Simulation summary

[r2SCAN+rVV10] Fm-3m HfN(100) on Fm-3m Au(100): work of separation = 2.51 J/m², shortest distance across = 2.74 Å, contact potential = -2.99 eV
[r2SCAN+rVV10] Ta2Si(112) with a TiAl(101) overlayer: work of separation = 3.91 J/m², work of adhesion (at most twice the metal's surface energy) = 3.91 J/m², contact angle = 25 degrees, spacing = 1.95 Å
[r2SCAN+rVV10] NaTl-type LiGa(100) on top of orthorhombic Rb2S5(001): shortest distance across = 2.32 Å, interface dipole = 0.84 eV
[r2SCAN+rVV10] tetragonal Zn3P2(100) on top of cubic GaN(110): work of separation = 1.50 J/m², shortest distance across = 1.77 Å, interface dipole = 0.53 eV
[r2SCAN+rVV10] NaCl-type HoAs(100) on top of h-YInO3(10-10) (remark: this method failed a lab check: work of separation): work of separation = 1.05 J/m²
[r2SCAN+rVV10] CsCl-type TbZn(110) on top of cubic V3Sb(110): work of separation = 3.47 J/m², shortest distance across = 2.55 Å, contact potential = -0.11 eV
[a dielectric-dependent hybrid+SOC] PbTiO3/KTa0.5Sb0.5O3 heterojunction, pseudomorphic on PbTiO3(001): hole barrier from the first layer into the second = 1.595 eV, computed first layer's gap = 2.467 eV, computed second layer's gap = 5.308 eV
[r2SCAN] interface between Cu2As and Ge(110): interface energy = 0.55 J/m²
[r2SCAN] interface between MgIr2 and GaN(10-10): interface energy = 1.66 J/m²
[r2SCAN] interface between ErSi and Si(001), with C segregated at the interface: interface energy = 1.14 J/m²
[r2SCAN+rVV10 with HSE06 band edges] cubic InSb(110) covered by chalcopyrite AgInTe2(110) (remark: not checked against measurements): valence offset (film less substrate) = -0.41 eV, conduction offset (film less substrate) = 0.29 eV
[r2SCAN with HSE06 band edges] Ta3Co on amorphous HfO2 (remark: a learned potential made the glass; doubtful): hole barrier = 4.097 eV